Y3MoO6 in R-3 was studied in LDA (remark: doubtful: a missing or small moment may come from starting with too little spin, or none), where its near-Fermi-level density of states (DOS, window half-width ≈ 0.4 eV) equals 0.609 states/eV per atom.

Within PBEsol, Co2WGe2 in I4/mmm is found to have a density of 11.21 g/cm3, a mean nearest-neighbor separation of 2.368 Å, an a of 3.591 Å, a c lattice constant of 10.27 Å and a ⟨d⟩ from the Ge site to its 5 NNs of 2.286 Å.

Within LDA, Bi3Se4 in R-3m (ε_biax = -1% in the (0001) plane) is found to have a near-Fermi-level density of states (DOS, window half-width ≈ 0.2 eV) of 0.448 states/eV per atom, a strain energy of 1.305 meV/atom and a direction-averaged in-plane stress σ_ip (positive for tension) of -0.706 GPa.

Ag2IrI6 in R-3 was studied in r2SCAN+D3(BJ), where its elastic tensor component C33 equals 22.53 GPa, its elastic tensor component C44 equals 4.76 GPa and its Hill-averaged Poisson ratio equals 0.348.

Ba2SnO2S2 in P2_1/m was studied in MACE-MPA-0 (machine-learned potential), where its enthalpy of formation equals -1.88 eV atom⁻¹.

Within OFR2, Co4PdPt3 in P-6m2 (on the lattice of Co4Ni3Pd) is found to have a total magnetic moment per atom of 1.04 Bohr magnetons per atom.

Within AM05, Nb2AlC MAX phase in P6_3/mmc (+2.4% [11-20] uniaxial strain) is found to have a near-Fermi-level density of states (DOS, window half-width ≈ 0.2 eV) of 0.402 states/eV per atom.

Within HSE06, tetragonal scheelite bismuth vanadate (-3% [001] uniaxial strain) is found to have an a of 5.158 Å, a c lattice constant of 11.28 Å, a density of 7.168 g/cm3, a mean nearest-neighbor separation of 1.830 Å, a shortest center-to-vertex distance in the O coordination polyhedron of 1.710 Å and a distance from oxygen to the furthest atom in its first coordination sphere of 1.710 Å. When unstrained BiVO4 (pucherite, Pbcn) is measured, the density is 6.63 g/cm³ (calculated from unit cell, X-ray). When unstrained BiVO4 (tetragonal scheelite type, I41/a) is measured, a = 5.147, c = 11.722 Å.